First-principles data

According to PET-MAD-S 1.6 (machine-learned potential), phosphorus incorporated on the carbon sublattice (P_C) (next to 6 V) in niobium vanadium carbide NbVC in P3m1, #156 (1 in 12) has a ΔE_sub of 0.71 eV.
According to r²SCAN, platinum incorporated on the silver sublattice (Pt_Ag) in Ag-Cu compound AgCu6 in I4/mmm, #139 (1 in 5) has a ΔE_sub of -0.74 eV.
According to LDA, lead incorporated on the tin sublattice (Pb_Sn) (site 4 of 5) in Sn5Ge3O8 in Pmm2, #25 (1 in 10) (remark: doubtful: it includes the strain energy of another functional's geometry) has a ΔE_sub of 0.44 eV.
According to r2SCAN+SOC, gallium incorporated on the silicon sublattice (Ga_Si) (next to 3 Ni and 6 Ti) in titanium nickel silicide TiNiSi in P-62m, #189 (1 in 9) has a ΔE_sub of 1.05 eV.
According to r²SCAN, iron incorporated on the silicon sublattice (Fe_Si) in HgCu2SiS2Se2 in Fmm2, #42 (1 in 4) has a ΔE_sub of 0.77 eV.
At the PET-OMAD-S (machine-learned potential) level, selenium incorporated on the phosphorus sublattice (Se_P) (site 2 of 2) in In5P3As2 in C2/m, #12 (1 in 9) shows a ΔE_sub of -1.06 eV.
According to r²SCAN, magnesium incorporated on the silver sublattice (Mg_Ag) (site 4 of 5) in Ag-Cu-Al compound Ag5CuAl4 in Pm, #6 (1 in 20) has a ΔE_sub of -0.03 eV.
At the PET-OMat-S (machine-learned potential) level, aluminum incorporated on the indium sublattice (Al_In) in Sr-Ag-In compound Sr3Ag9In2 in C2/m, #12 (1 in 4) shows a ΔE_sub of 0.27 eV.
At the PET-MAD-S 1.6 (machine-learned potential) level, nitrogen incorporated on the phosphorus sublattice (N_P) in In5P2As3 in C2, #5 (1 in 6) shows a ΔE_sub of 1.26 eV.
At the r2SCAN+D3(BJ)-ATM level, Li substituting for Cu (site 5 of 5) in AgCu7 in P2/m (1 in 28) (remark: doubtful: it includes the strain energy of another functional's geometry) shows a ΔE_sub of -0.24 eV.
According to r2SCAN-L, niobium incorporated on the molybdenum sublattice (Nb_Mo) in Chevrel-phase Mo3S4 (1 in 12) (remark: doubtful: it includes the strain energy of another functional's geometry) has a ΔE_sub of -0.74 eV.
At the r2SCAN-L level, selenium incorporated on the sulfur sublattice (Se_S) (site 1 of 2) in Y4CS3 in I4/mmm, #139 (1 in 12) (remark: doubtful: it includes the strain energy of another functional's geometry) shows a ΔE_sub of 0.70 eV.